Relaxed structures from a DFT study of these cases:
- C on O's site with added H near the interface of amorphous Al2O3 on amorphous InGa3Zn2O8
- C on O's site near the interface of amorphous Al2O3 on amorphous InGa3Zn2O8

They can include metastable forms and reference structures, such as a clean host or a free molecule. Learned potentials proposed many of the starting structures, and made any amorphous part.

A periodic cell (Al52CGa30HIn10O157Zn20, charge +7), relaxed in r2SCAN:
271
Lattice="11 0 0 0 11 0 0 0 25.3497" pbc="T T T"
O 7.833 9.394 0.163
Ga 8.263 4.075 0.347
O 5.437 7.144 0.339
O 0.259 9.891 0.297
In 2.491 3.87 0.528
Zn 3.594 0.643 0.642
Zn 7.462 0.297 0.658
Ga 5.484 5.255 0.94
Ga 9.539 9.114 0.909
Ga 3.378 7.327 0.965
O 5.884 3.243 1.204
O 3.639 5.459 1.21
O 8.881 5.613 1.153
O 1.478 7.724 1.178
In 10.952 6.219 1.281
O 8.924 2.941 1.648
O 3.022 2.24 1.702
Zn 10.865 2.864 1.746
O 0.346 0.996 1.779
O 3.221 10.138 1.761
Zn 1.393 9.651 1.921
O 8.925 10.576 2.109
O 6.2 0.401 2.165
O 0.748 4.467 2.347
O 9.82 7.84 2.325
Ga 5.987 2.134 2.634
O 3.927 7.828 2.721
O 5.966 5.584 2.756
Zn 8.248 6.496 2.79
O 7.147 8.079 2.93
Ga 10.235 0.386 3.13
Zn 8.608 3.772 3.318
Ga 5.579 7.333 3.378
In 7.223 10.061 3.427
Ga 2.77 2.01 3.48
Ga 3.812 9.953 3.458
O 0.308 9.844 3.619
Zn 4.699 4.638 3.839
O 4.59 2.61 3.87
O 0.851 6.735 3.867
O 7.192 2.531 3.987
Ga 10.623 8.102 3.976
Ga 1.211 4.849 4.094
O 2.818 0.379 4.236
O 9.962 1.88 4.243
Zn 2.707 7.17 4.156
O 8.662 5.342 4.348
O 5.367 9.835 4.42
O 1.712 2.987 4.603
O 3.071 5.282 4.72
O 8.551 10.745 4.92
O 2.884 8.893 4.992
Zn 1.521 10.297 5.118
Ga 8.279 1.594 5.183
O 5.21 7.289 5.2
Ga 5.452 2.553 5.549
O 5.825 4.366 5.63
O 9.978 8.059 5.683
Zn 10.688 2.929 5.778
O 0.477 4.745 5.859
Ga 4.521 8.876 5.927
O 6.636 1.301 6.217
In 7.74 5.034 6.234
Zn 4.705 5.906 6.363
O 8.752 2.951 6.467
In 2.393 3.876 6.518
Zn 10.588 6.327 6.555
In 9.075 9.675 6.655
O 0.508 10.306 6.747
O 4.021 2.489 6.771
O 4.429 10.426 7.003
O 7.056 9.256 7.194
Ga 6.194 10.864 7.289
O 0.863 2.461 7.43
Zn 1.578 0.668 7.552
O 9.033 5.884 7.591
O 6.182 6.086 7.714
O 0.999 7.058 7.691
O 3.578 5.132 7.805
O 4.101 8.022 7.783
Ga 0.683 8.805 7.872
O 8.844 0.326 8.05
In 7.918 2.178 8.345
Ga 4.384 1.877 8.462
Zn 2.7 6.778 8.486
In 6.186 7.941 8.623
O 9.929 9 8.654
Ga 3.754 9.741 8.686
O 3.03 0.713 8.844
O 6.035 1.082 8.752
O 6.965 3.936 8.842
Ga 5.297 4.762 8.794
O 1.943 9.403 9.024
Ga 0.157 2.659 9.146
Zn 8.647 4.997 9.212
O 9.455 3.173 9.616
O 4.358 3.278 9.671
O 5.345 9.594 9.666
Ga 9.527 10.811 9.738
O 0.073 0.9 9.877
O 1.359 3.891 9.851
Ga 9.301 7.921 10.014
O 4.989 6.129 10.219
O 7.519 7.476 10.244
Zn 1.765 0.055 10.285
Zn 6.26 0.093 10.526
O 9.746 6.219 10.648
H 5.864 6.398 10.558
O 8.167 0.773 10.679
Ga 2.873 3.24 10.729
O 2.188 6.802 10.677
In 0.573 5.357 11.171
O 9.749 9.406 11.158
O 2.896 9.904 11.304
O 2.392 1.663 11.525
In 9.149 2.306 11.715
O 7.325 4.476 11.747
Ga 3.795 6.174 11.677
Ga 2.163 8.374 11.781
Zn 8.027 6.441 11.91
O 3.089 4.522 12.057
O 5.423 0.713 12.173
O 10.677 3.629 12.189
C 6.253 4.542 12.421
Zn 3.691 0.112 12.532
O 5.807 5.776 12.694
Ga 1.183 1.46 12.909
O 5.619 3.565 12.932
O 3.507 7.562 12.85
O 0.727 8.366 12.998
Ga 10.024 9.161 12.967
O 10.398 1.006 13.061
O 0.677 5.702 13.296
O 8.588 7.824 13.308
Ga 6.455 1.235 13.547
O 7.919 2.388 13.487
O 2.093 0.07 13.687
Zn 3.761 3.938 13.763
Al 0.292 4.074 13.811
O 1.593 2.875 14.02
Al 0.905 7.113 14.273
Ga 7.27 8.841 14.271
O 7.041 10.595 14.316
O 7.754 5.432 14.357
Al 3.865 7.676 14.632
O 5.754 7.779 14.567
Al 8.22 3.666 14.668
Al 6.011 5.998 14.663
O 9.918 9.907 14.703
O 4.267 5.707 14.793
Ga 10.021 0.792 14.904
O 9.936 3.891 14.912
Al 8.862 6.721 15.197
O 3.674 9.441 15.154
O 5.628 1.441 15.266
O 2.302 6.987 15.279
O 10.526 7.391 15.34
Al 2.309 10.578 15.331
O 3.477 3.529 15.681
O 8.495 0.989 15.879
Al 1.693 2.632 15.877
O 1.158 4.509 15.861
O 7.971 8.112 15.869
Al 2.867 5.361 15.966
Al 6.832 0.293 16.109
O 2.817 1.141 16.103
O 0.179 1.643 16.066
Al 4.349 2.106 16.238
Al 10.496 8.998 16.172
O 1.109 9.679 16.243
O 7.583 3.382 16.299
O 6.369 6.031 16.463
Al 10.51 4.537 16.584
O 9.102 5.643 16.619
Al 6.38 7.844 16.816
Al 4.339 9.458 16.809
O 6.053 9.796 16.772
O 4.46 7.717 17.021
Al 7.526 4.919 17.09
Al 8.474 1.991 17.367
O 6.902 1.231 17.75
O 3.003 5.469 17.725
O 1.681 2.77 17.83
O 9.825 3.31 17.833
O 3.202 10.287 17.774
O 4.374 1.953 17.988
O 10.37 9.004 18.04
Al 1.54 9.563 18.099
O 0.211 5.356 18.247
O 1.691 7.793 18.226
O 9.505 0.87 18.349
Al 2.781 1.059 18.261
Al 0.045 1.813 18.294
O 1.044 0.271 18.419
Al 1.792 4.451 18.526
Al 3.404 7.177 18.453
O 6.936 7.981 18.467
O 7.728 4.852 18.814
Al 10.994 7.293 18.891
Al 5.732 1.472 19.036
Al 9.569 4.888 19.061
O 9.294 6.724 19.226
Al 9.521 10.311 19.185
Al 7.55 6.641 19.394
O 4.539 8.676 19.49
Al 6.274 9.36 19.488
O 5.423 10.942 19.821
O 7.958 10.021 19.898
O 2.903 0.818 20.018
O 0.426 1.985 20.086
O 3.583 6.513 20.076
O 6.099 6.123 20.241
O 1.973 9.524 20.235
Al 1.117 0.232 20.347
O 6.325 2.66 20.287
O 1.933 4.267 20.275
Al 3.755 10.228 20.504
O 0.451 7.196 20.583
O 10.482 10.382 20.635
O 9.931 4.577 20.702
Al 6.086 4.444 20.805
Al 4.957 7.456 20.94
Al 3.009 5.36 21.188
O 6.436 8.555 21.167
Al 1.257 2.906 21.295
O 4.427 4.344 21.53
Al 1.766 8.104 21.52
Al 0.201 5.72 21.653
Al 7.718 9.655 21.659
Al 6.932 1.826 21.795
O 3.575 8.426 21.868
O 1.071 0.388 22.136
O 8.558 2.403 22.137
O 7.296 4.778 22.113
Al 9.039 4.264 22.235
O 1.897 6.222 22.22
O 3.996 10.957 22.324
O 6.921 0.115 22.378
O 2.632 2.433 22.379
O 0.401 3.928 22.47
Al 10.674 10.241 22.482
O 9.127 9.125 22.598
O 9.796 6.014 22.735
Al 4.146 3.176 22.808
O 5.114 6.635 22.768
O 5.738 2.436 22.922
Al 2.532 0.728 22.966
O 0.816 8.841 22.951
Al 6.582 5.839 23.379
Al 5.404 10.864 23.398
Al 9.289 7.53 23.484
Al 4.207 8.018 23.469
Al 8.985 1.877 23.785
O 10.152 0.568 23.919
O 7.593 7.186 23.902
O 5.488 9.183 23.951
O 9.369 3.705 24.108
Al 0.162 3.968 24.188
O 4.115 3.457 24.525
O 2.168 0.46 24.637
O 2.896 8.032 24.606
Al 1.062 8.412 24.743
Al 5.787 2.56 24.825
O 6.639 4.694 24.788
O 5.186 0.823 24.872
O 7.589 1.886 24.855
O 10.289 7.733 24.934
Al 6.625 8.258 24.973
O 0.981 5.206 25.058
O 0.637 2.589 25.151
Al 0.511 0.723 25.278

A periodic cell (Al52CGa30HIn10O157Zn20, charge +7), relaxed in r2SCAN:
271
Lattice="11 0 0 0 11 0 0 0 25.3497" pbc="T T T"
O 7.84 9.391 0.161
Ga 8.267 4.076 0.345
O 5.441 7.13 0.321
O 0.263 9.89 0.301
In 2.49 3.864 0.525
Zn 3.599 0.637 0.649
Zn 7.462 0.294 0.665
Ga 5.482 5.243 0.937
Ga 9.543 9.114 0.916
Ga 3.38 7.318 0.96
O 8.881 5.623 1.131
O 5.881 3.231 1.209
O 3.638 5.453 1.198
O 1.481 7.72 1.172
In 10.952 6.221 1.281
O 3.025 2.24 1.701
O 8.92 2.949 1.652
Zn 10.858 2.867 1.745
O 0.346 1.002 1.776
O 3.226 10.137 1.772
Zn 1.403 9.636 1.925
O 8.923 10.576 2.118
O 6.19 0.388 2.163
O 0.743 4.469 2.339
O 9.819 7.841 2.33
Ga 5.972 2.12 2.64
O 5.968 5.574 2.747
O 3.93 7.819 2.707
Zn 8.244 6.496 2.773
O 7.139 8.078 2.912
Ga 10.244 0.384 3.126
Zn 8.577 3.761 3.329
Ga 5.577 7.323 3.369
In 7.218 10.056 3.432
Ga 2.765 2.012 3.479
Ga 3.821 9.954 3.471
O 0.308 9.841 3.61
Zn 4.705 4.633 3.844
O 4.584 2.601 3.882
O 0.848 6.746 3.864
O 7.186 2.498 3.989
Ga 10.614 8.106 3.988
Ga 1.204 4.857 4.083
O 2.827 0.385 4.236
Zn 2.714 7.169 4.152
O 9.953 1.854 4.253
O 8.643 5.347 4.332
O 5.374 9.835 4.438
O 1.695 2.982 4.598
O 3.058 5.273 4.688
O 2.897 8.893 4.978
O 8.514 10.721 4.958
Zn 1.528 10.293 5.101
Ga 8.271 1.573 5.195
O 5.197 7.277 5.184
Ga 5.435 2.545 5.57
O 5.818 4.356 5.615
O 9.986 8.079 5.705
Zn 10.677 2.94 5.769
O 0.469 4.756 5.844
Ga 4.528 8.865 5.945
In 7.72 5.07 6.219
O 6.629 1.309 6.265
O 8.742 2.961 6.448
Zn 4.724 5.906 6.375
In 2.394 3.892 6.492
Zn 10.603 6.336 6.572
In 8.974 9.63 6.695
O 0.568 10.35 6.742
O 4.002 2.48 6.794
O 4.381 10.453 6.993
O 6.974 9.234 7.283
Ga 6.148 10.859 7.326
O 0.86 2.488 7.428
Zn 1.659 0.722 7.478
O 9.042 5.866 7.578
O 6.21 6.097 7.692
O 1.002 7.075 7.714
O 3.566 5.123 7.771
O 4.074 8.038 7.753
Ga 0.702 8.836 7.836
O 8.815 0.341 8.067
In 7.871 2.193 8.297
Ga 4.374 1.925 8.508
Zn 2.719 6.763 8.5
O 9.953 9.053 8.618
Ga 3.718 9.763 8.662
O 6.005 1.091 8.786
In 6.062 7.874 8.786
O 3.004 0.764 8.871
O 6.913 3.926 8.866
Ga 5.282 4.843 8.855
O 1.932 9.41 9.04
Ga 0.124 2.656 9.121
Zn 8.581 4.99 9.182
O 9.423 3.175 9.587
O 4.321 3.32 9.736
O 5.238 9.615 9.716
Ga 9.514 10.849 9.747
O 0.041 0.951 9.937
O 1.31 3.896 9.897
Ga 9.319 8.006 9.981
O 4.933 6.242 10.065
Zn 1.719 0.055 10.262
O 7.536 7.797 10.285
Zn 6.24 0.07 10.535
O 9.632 6.269 10.562
O 8.144 0.738 10.739
Ga 2.818 3.236 10.732
O 2.127 6.771 10.687
In 0.415 5.419 11.048
O 9.868 9.44 11.146
O 2.78 9.918 11.355
Ga 3.955 6.313 11.544
O 2.398 1.683 11.569
In 9.108 2.328 11.687
O 7.361 4.536 11.684
Zn 7.787 6.603 11.784
Ga 2.111 8.343 11.752
O 3.129 4.61 12.146
O 5.408 0.69 12.202
O 10.532 3.758 12.164
C 6.286 4.585 12.334
Zn 3.684 0.068 12.54
H 2.302 4.979 12.6
O 5.843 5.813 12.659
O 5.631 3.584 12.776
O 3.515 7.57 12.816
Ga 1.188 1.407 12.933
O 0.691 8.262 12.978
Ga 10.018 9.12 12.952
O 10.383 1.081 13.083
O 0.943 5.589 13.231
O 8.559 7.838 13.271
Ga 6.473 1.201 13.548
O 7.888 2.41 13.484
O 2.079 0.033 13.718
Zn 4.003 3.915 13.826
Al 0.25 4.038 13.753
O 1.548 2.867 14.006
Al 0.946 7.038 14.245
Ga 7.29 8.839 14.27
O 7.059 10.59 14.336
O 7.748 5.419 14.376
Al 3.884 7.686 14.593
O 5.766 7.783 14.554
Al 8.225 3.665 14.672
Al 6.044 6.016 14.677
O 9.946 9.883 14.687
O 4.31 5.689 14.789
Ga 10.03 0.771 14.911
O 9.944 3.946 14.909
Al 8.862 6.686 15.207
O 3.694 9.431 15.154
O 5.635 1.439 15.268
O 2.339 6.97 15.259
O 10.543 7.325 15.289
Al 2.321 10.555 15.36
O 3.498 3.511 15.662
O 8.504 0.987 15.879
Al 1.686 2.63 15.862
O 1.186 4.505 15.894
O 7.997 8.1 15.865
Al 2.89 5.348 15.967
Al 6.842 0.291 16.119
O 2.812 1.139 16.096
O 0.174 1.644 16.075
Al 4.349 2.079 16.245
Al 10.513 8.95 16.151
O 1.116 9.642 16.246
O 7.599 3.379 16.307
O 6.391 6.038 16.477
Al 10.531 4.545 16.597
O 9.111 5.641 16.647
Al 6.406 7.846 16.836
Al 4.356 9.44 16.813
O 6.07 9.786 16.776
O 4.484 7.705 17.034
Al 7.535 4.912 17.106
Al 8.487 1.985 17.371
O 3.031 5.454 17.725
O 6.912 1.227 17.753
O 1.697 2.755 17.829
O 9.839 3.305 17.836
O 3.203 10.279 17.75
O 4.38 1.935 17.99
O 10.377 8.976 18.028
Al 1.545 9.543 18.105
O 1.704 7.773 18.225
O 9.514 0.859 18.348
Al 2.783 1.049 18.264
Al 0.056 1.802 18.29
O 0.224 5.351 18.256
O 1.05 0.255 18.415
Al 1.808 4.44 18.521
Al 3.421 7.165 18.457
O 6.963 7.98 18.481
O 7.735 4.84 18.83
Al 0.005 7.277 18.898
Al 5.74 1.463 19.041
Al 9.578 4.876 19.072
O 9.305 6.71 19.241
Al 9.53 10.297 19.182
Al 7.562 6.635 19.41
O 4.551 8.672 19.491
Al 6.285 9.355 19.498
O 5.433 10.935 19.826
O 7.968 10.02 19.904
O 2.912 0.798 20.016
O 0.439 1.974 20.083
O 3.59 6.509 20.081
O 6.102 6.117 20.239
O 1.98 9.508 20.225
Al 1.125 0.219 20.347
O 6.33 2.653 20.288
O 1.947 4.258 20.27
Al 3.764 10.214 20.517
O 0.461 7.186 20.588
O 10.494 10.368 20.63
O 9.941 4.562 20.71
Al 6.093 4.438 20.806
Al 4.966 7.449 20.945
Al 3.018 5.352 21.19
O 6.447 8.547 21.171
Al 1.266 2.9 21.292
O 4.435 4.337 21.53
Al 1.774 8.095 21.523
Al 0.211 5.712 21.662
Al 7.727 9.651 21.665
Al 6.937 1.818 21.797
O 3.585 8.429 21.868
O 1.082 0.374 22.133
O 8.562 2.398 22.137
O 7.299 4.778 22.113
Al 9.039 4.259 22.239
O 1.909 6.218 22.223
O 4.005 10.951 22.327
O 6.928 0.109 22.381
O 2.642 2.422 22.371
O 0.423 3.926 22.471
Al 10.682 10.233 22.483
O 9.136 9.118 22.599
O 9.802 6.007 22.737
Al 4.152 3.167 22.808
O 5.117 6.632 22.762
O 5.744 2.429 22.923
Al 2.539 0.721 22.969
O 0.824 8.833 22.951
Al 6.582 5.834 23.384
Al 5.411 10.86 23.403
Al 9.295 7.524 23.488
Al 4.216 8.015 23.473
Al 8.99 1.869 23.785
O 10.161 0.563 23.914
O 7.598 7.18 23.9
O 5.497 9.178 23.952
O 9.374 3.699 24.104
Al 0.166 3.966 24.187
O 4.117 3.451 24.522
O 2.174 0.457 24.639
O 2.901 8.033 24.603
Al 1.066 8.409 24.745
Al 5.791 2.555 24.828
O 6.639 4.679 24.785
O 5.187 0.82 24.873
O 7.595 1.877 24.856
O 10.294 7.733 24.935
Al 6.633 8.252 24.976
O 0.64 2.586 25.148
O 0.982 5.205 25.055
Al 0.517 0.72 25.28

A periodic cell (Al52CGa30In10O157Zn20, charge +6), relaxed in HSE06:
270
Lattice="11 0 0 0 11 0 0 0 25.3497" pbc="T T T"
O 7.85 9.372 0.16
Ga 8.285 4.114 0.336
O 5.448 7.132 0.284
O 0.261 9.886 0.29
In 2.502 3.856 0.499
Zn 3.578 0.633 0.639
Zn 7.48 0.275 0.659
Ga 5.482 5.248 0.919
Ga 9.549 9.095 0.916
Ga 3.369 7.312 0.951
O 3.64 5.452 1.139
O 8.901 5.642 1.132
O 5.875 3.216 1.188
O 1.473 7.712 1.152
In 10.961 6.215 1.272
O 8.925 2.972 1.623
O 0.323 1 1.746
O 3.002 2.245 1.692
Zn 10.867 2.872 1.714
O 3.224 10.136 1.775
Zn 1.402 9.633 1.91
O 8.933 10.555 2.117
O 6.219 0.381 2.158
O 0.721 4.48 2.343
O 9.84 7.835 2.329
Ga 5.996 2.113 2.623
O 5.954 5.582 2.721
O 3.931 7.804 2.683
Zn 8.26 6.486 2.797
O 7.151 8.068 2.922
Ga 10.249 0.38 3.113
Zn 8.591 3.721 3.337
Ga 5.577 7.332 3.355
In 7.231 10.044 3.427
Ga 2.789 2.021 3.478
Ga 3.819 9.956 3.471
O 0.319 9.846 3.603
O 4.61 2.595 3.861
Zn 4.736 4.63 3.861
O 0.873 6.756 3.87
O 7.204 2.464 3.976
Ga 10.636 8.108 3.986
Ga 1.219 4.859 4.077
O 2.836 0.389 4.22
Zn 2.745 7.162 4.172
O 9.948 1.833 4.251
O 8.621 5.311 4.338
O 5.385 9.791 4.397
O 1.711 2.985 4.583
O 3.067 5.258 4.662
O 2.92 8.905 4.964
O 8.506 10.692 4.964
Zn 1.544 10.293 5.101
Ga 8.269 1.54 5.205
O 5.163 7.254 5.16
Ga 5.442 2.523 5.561
O 5.846 4.332 5.614
O 9.963 8.068 5.678
Zn 10.675 2.935 5.779
O 0.479 4.745 5.823
Ga 4.554 8.859 5.938
O 6.622 1.279 6.24
In 7.737 5.022 6.242
Zn 4.761 5.891 6.393
O 8.744 2.915 6.456
In 2.395 3.885 6.485
Zn 10.616 6.332 6.571
In 8.967 9.589 6.698
O 0.569 10.34 6.734
O 4.003 2.476 6.757
O 4.437 10.442 6.977
O 6.982 9.196 7.277
Ga 6.198 10.841 7.349
O 0.861 2.505 7.432
Zn 1.589 0.719 7.545
O 9.07 5.8 7.562
O 1.04 7.111 7.636
O 3.559 5.119 7.743
O 6.215 6.086 7.713
O 4.102 8.041 7.741
Ga 0.713 8.849 7.852
O 8.761 0.294 8.069
In 7.898 2.188 8.33
Ga 4.382 1.911 8.463
Zn 2.728 6.765 8.457
O 9.965 9.029 8.635
Ga 3.747 9.768 8.637
O 3.034 0.74 8.838
O 6.024 1.101 8.77
In 6.064 7.854 8.811
O 6.958 3.938 8.855
Ga 5.306 4.835 8.896
O 1.967 9.419 9.02
Ga 0.151 2.674 9.149
Zn 8.649 4.99 9.222
O 9.436 3.137 9.607
O 4.329 3.301 9.666
O 5.278 9.631 9.684
Ga 9.527 10.826 9.735
O 0.076 0.902 9.825
O 1.326 3.899 9.894
Ga 9.373 7.959 10.018
O 4.899 6.238 10.082
Zn 1.766 0.063 10.267
O 7.582 7.715 10.255
Zn 6.251 0.099 10.539
O 9.73 6.231 10.565
O 8.18 0.739 10.733
Ga 2.861 3.272 10.745
O 2.074 6.83 10.692
In 0.514 5.383 11.17
O 9.856 9.426 11.161
O 2.792 9.918 11.375
O 2.378 1.689 11.541
Ga 3.799 6.225 11.505
In 9.115 2.311 11.719
O 7.345 4.492 11.742
Zn 7.734 6.607 11.816
Ga 2.121 8.358 11.812
O 3.126 4.576 12.034
O 5.425 0.723 12.203
O 10.608 3.652 12.172
C 6.309 4.591 12.443
Zn 3.682 0.119 12.518
O 5.916 5.834 12.722
O 3.515 7.536 12.806
Ga 1.191 1.463 12.931
O 5.66 3.643 12.983
Ga 10.009 9.138 12.976
O 10.402 1.052 13.098
O 0.709 8.351 13.051
O 0.636 5.685 13.309
O 8.538 7.874 13.293
O 7.91 2.393 13.508
Ga 6.454 1.236 13.575
O 2.113 0.112 13.737
Zn 3.8 4.031 13.735
Al 0.231 4.059 13.776
O 1.536 2.896 14.037
Al 0.885 7.083 14.289
Ga 7.269 8.853 14.305
O 7.763 5.427 14.432
O 7.029 10.604 14.354
Al 3.859 7.654 14.574
O 5.75 7.793 14.605
Al 8.213 3.664 14.693
Al 6.031 6.015 14.687
O 9.921 9.911 14.716
O 4.289 5.726 14.813
Ga 10.024 0.796 14.923
O 9.931 3.893 14.939
Al 8.854 6.707 15.244
O 3.661 9.409 15.158
O 5.622 1.45 15.289
O 2.305 6.963 15.26
O 10.511 7.384 15.358
Al 2.319 10.572 15.357
O 3.471 3.536 15.65
O 8.493 0.996 15.891
Al 1.679 2.648 15.877
O 1.166 4.508 15.932
O 7.969 8.106 15.893
Al 2.87 5.355 15.971
Al 6.826 0.303 16.128
O 2.808 1.151 16.129
O 0.17 1.651 16.107
Al 4.335 2.121 16.236
Al 10.5 8.997 16.174
O 7.589 3.382 16.329
O 1.11 9.673 16.253
O 6.371 6.037 16.497
Al 10.509 4.524 16.602
O 9.113 5.64 16.668
Al 6.374 7.847 16.838
Al 4.338 9.437 16.802
O 6.045 9.798 16.782
Al 7.53 4.921 17.107
O 4.469 7.716 17.08
Al 8.482 1.992 17.376
O 3.006 5.465 17.73
O 6.912 1.234 17.763
O 1.691 2.762 17.84
O 3.203 10.281 17.758
O 9.827 3.312 17.854
O 4.379 1.963 17.983
O 10.373 9.001 18.042
Al 1.545 9.557 18.1
Al 2.783 1.061 18.241
O 1.688 7.79 18.234
Al 0.055 1.805 18.277
O 0.208 5.366 18.271
O 1.049 0.259 18.418
O 9.513 0.869 18.353
Al 1.782 4.448 18.511
Al 3.39 7.159 18.451
O 6.938 7.995 18.486
O 7.727 4.864 18.833
Al 10.993 7.294 18.903
Al 5.734 1.488 19.033
Al 9.566 4.903 19.064
O 9.292 6.734 19.248
Al 9.534 10.312 19.186
Al 7.549 6.654 19.405
O 4.551 8.713 19.539
Al 6.283 9.375 19.506
O 5.444 10.965 19.825
O 7.974 10.026 19.904
O 2.912 0.815 19.997
O 0.441 1.977 20.076
O 3.597 6.524 20.073
O 1.991 9.522 20.241
Al 1.13 0.228 20.338
O 6.328 2.673 20.286
O 1.944 4.268 20.261
O 6.105 6.133 20.255
Al 3.769 10.24 20.483
O 0.461 7.196 20.589
O 10.498 10.377 20.63
O 9.934 4.581 20.702
Al 6.095 4.454 20.812
Al 4.964 7.472 20.953
Al 3.018 5.362 21.173
O 6.46 8.556 21.175
Al 1.272 2.903 21.277
O 4.432 4.346 21.525
Al 1.782 8.099 21.525
Al 0.21 5.712 21.645
Al 7.735 9.659 21.659
Al 6.935 1.826 21.787
O 3.576 8.396 21.896
O 1.082 0.384 22.124
O 8.559 2.404 22.13
O 7.304 4.778 22.117
Al 9.046 4.262 22.23
O 1.902 6.206 22.21
O 4 10.946 22.304
O 6.928 0.117 22.368
O 2.646 2.425 22.36
O 0.411 3.917 22.454
Al 10.69 10.237 22.473
O 9.144 9.125 22.59
O 9.813 6.007 22.735
Al 4.155 3.17 22.795
O 5.132 6.629 22.768
O 5.743 2.429 22.912
O 0.824 8.837 22.948
Al 2.541 0.721 22.952
Al 6.595 5.84 23.384
Al 5.406 10.858 23.379
Al 9.309 7.53 23.473
Al 4.227 8 23.488
Al 8.982 1.87 23.775
O 10.157 0.567 23.9
O 7.614 7.186 23.882
O 5.505 9.182 23.939
O 9.372 3.697 24.097
Al 0.166 3.957 24.169
O 4.123 3.442 24.507
O 2.164 0.454 24.618
O 2.904 8.039 24.607
Al 1.065 8.413 24.738
O 5.163 0.811 24.848
O 7.587 1.845 24.833
Al 5.789 2.529 24.819
O 6.659 4.698 24.792
O 10.3 7.733 24.922
Al 6.642 8.251 24.953
O 0.641 2.579 25.125
O 0.981 5.179 25.055
Al 0.509 0.716 25.259
